When MnP-type RhSi is calculated with r²SCAN, the mean on-site interatomic force constant (IFC) for Rh is 214 N/m and the mean on-site interatomic force constant (IFC) for Si is 184 N/m.